Computed values

## Ru(0001), with a quarter layer of O in hcp hollows (2×2), surface Ru atom (bonded to 9 Ru, and to C of the adsorbate; 1.2 Å below the adsorbate-free surface's top heavy atom) beside intact adsorbed CF3, coverage 0.99 per nm²
PBEsol ΔSCF on r²SCAN+rVV10 geometries results
remark: its lab check passed, but had no case like this
E_B(Ru 3d5/2) (E_F = 0, calibrated to one experimental line): 279.61 eV
Ru 3d5/2 chemical shift referenced to the substrate's own Ru 3d5/2 line: -0.38 eV

## an O vacancy near the interface of SiO2 on Si(001) (model 3), 5.7 Å into the amorphous SiO2 from interface 1, total charge 0, reaction: Si-Si + NH3 → Si-NH2 + H-Si
r²SCAN results
remark: one path at one site in one model; an end point may not be fully relaxed; may include a change elsewhere in the stack; more than one step, with one saddle converged; the path dips below its start; only H's modes are counted, with one too many at the saddle; not checked against measurements
ΔE_ZPE‡ (forward, H): -0.016 eV
zero-point correction to the forward migration or reaction barrier for ²H: -0.011 eV
zero-point vibrational energy correction to the reverse activation barrier, ordinary hydrogen (¹H): 0.072 eV
ZPE correction to the reverse activation energy (D): 0.051 eV
ZPE correction to ΔE_rxn with ordinary hydrogen (protium): -0.088 eV
reaction ZPE change, products minus reactants, with D: -0.062 eV

## In-Ga-O in the amorphous phase (In:Ga at. ratio 1:5), Ga atom (bonded to 4 O; 3.45 Å from the defect) at an O vacancy holding one H (charge -1; as H on metal; the missing O was bonded to 3 Ga; nearest metals Ga at 1.8 Å, Ga at 1.8 Å, Ga at 2.6 Å, Ga at 3.4 Å and Ga at 3.5 Å)
r²SCAN results
remark: such values missed their lab check; a learned potential made the glass; metals trap two of the electrons, and in HSE06 such forms are almost never as stable as charge +1; includes a lasting rearrangement of the glass
⁷¹Ga quadrupolar coupling constant C_Q: 28.8 MHz
quadrupolar asymmetry parameter η_Q: 0.36

## zinc-blende GaAs in F-43m, As on Ga's site next to Be on Ga's site, charge 0, spin 1/2, about Cs symmetry, nucleus: As with 3 Ga at 2.46 to 2.47 Å and 1 As at 2.58 Å, with the most spin
PBEsol on HSE06 geometries results
eQV_zz/h at the ⁷⁵As nucleus: 106 MHz
site spin magnetisation (Voronoi-cell integration): 0.165 electrons

## clean (110) surface of molybdenum, loss peak (mostly the symmetric C-H stretch of CH3 bonded to O) in the infrared difference spectrum (after less before, reacting groups only, field normal to the surface, 20 cm-1 line width) of the step OMe* → O* + CH3* (earlier: OMe is adsorbed alone), lateral cell size 1.1 nm²
r²SCAN+rVV10 results
remark: not checked against measurements; the product may have lower forms
infrared (IR) absorption intensity lost per simulation cell, as for one line of the same height: 18 km/mol

## Ga-Zn-O in the amorphous phase (Ga:Zn at. ratio 5:1), O atom (of those within 4 Å) whose 1s level changes most at an O vacancy holding two H (charge 0)
r²SCAN results
remark: such values missed their lab check; a learned potential made the glass; some sites include a lasting rearrangement of the glass
¹⁷O C_Q magnitude (mean of 8 sites): 5.50 MHz
smallest absolute ¹⁷O quadrupole coupling constant C_Q among 8 sites: 3.99 MHz
upper end of the range of ¹⁷O C_Q magnitudes across 8 sites: 7.15 MHz
¹⁷O C_Q magnitude std. dev. (1σ, 8 sites): 0.90 MHz

## adsorbed rhenium cluster of 6 atoms on clean TiC(100), non-reacted adsorption configuration
RPBE results
remark: the same calculation in r2SCAN+rVV10 missed its lab check
ΔE(upright or heaped − flat-lying): 1.28 eV

## dissociation of adsorbed SiHCl3 into adsorbed SiCl3 and H on CH2CHCH2-precovered Co/Si-terminated CoSi(100) (3.4 CH2CHCH2/nm²), simulation cell of 1.17 nm² in the surface plane
harmonic transition-state theory on optB88-vdW//rev-vdW-DF2 results
remark: the same calculation in rev-vdW-DF2 missed its lab check on clean surfaces' barriers; the layer rearranges into a higher form than its reference, and a lower one may exist; may be too fast, as any rise to the separated fragments isn't counted
decadic logarithm of the forward rate coefficient in s⁻¹ at 200 °C: 12.3
decadic logarithm of the forward rate coefficient in s⁻¹ at 300 °C: 12.5
decadic logarithm of the forward rate coefficient in s⁻¹ at 400 °C: 12.6
decadic logarithm of the reactive sticking coefficient at 300 °C in the absence of blocking by the layer: 0.0

## diamond cubic Si in Fd-3m, Au–Ga complex (Au_Si–Ga_Si), charge 0, spin 1, about C3v symmetry, nucleus: Si with 4 Si at 2.35 to 2.36 Å, 5.94 Å from the atom with the most spin, mean of 6 alike
HSE results
remark: the ground state is unsure
site spin magnetisation (Voronoi-cell integration): 0.032 electrons
l = 0 projected spin population in the atom's PAW sphere: 0.002 electrons
site-projected net spin of p character (PAW sphere): 0.013 electrons
d-projected spin magnetization within the atom's PAW sphere: 0.001 electrons

## clean (001) face of TiSi2 in the C54 structure, C atom (bonded to O and Co, and to 2 Si and Ti of the surface; one of 4 alike) of intact adsorbed dicobalt hexacarbonyl tert-butylacetylene, coverage 0.64 × 10¹⁴ cm⁻²
r²SCAN ΔSCF on r²SCAN+rVV10 geometries results
remark: its lab check passed, but had no case like this; the thin slab distorts; the surface is metastable, as it has a lower form; partly dissociated, with a bond stretched by over 18%
E_B(C 1s) (E_F = 0, calibrated to one experimental line): 284.52 eV

## PtAl2 in Fm-3m, Ta on Pt's site, rich limits set by the pure elements or spontaneous vacancies, ignoring other compounds
r²SCAN results
remark: not checked against measurements
Ta impurity formation energy in the Pt-rich limit, referenced to bulk Ta: 5.25 eV
Ta impurity formation energy in the Al-rich limit, referenced to bulk Ta: 2.35 eV

## SiH3CH2CHCH2/CoSi2(110) with mixed Co/Si termination
r²SCAN+rVV10//rev-vdW-DF2 results
remark: the same calculation in rev-vdW-DF2 missed its lab check on binding energies
adsorption free energy in the harmonic approximation at 200 °C and 10 Pa: -0.14 eV
adsorption free energy in the harmonic approximation at 300 °C and 10 Pa: 0.15 eV
adsorption free energy in the harmonic approximation at 400 °C and 10 Pa: 0.43 eV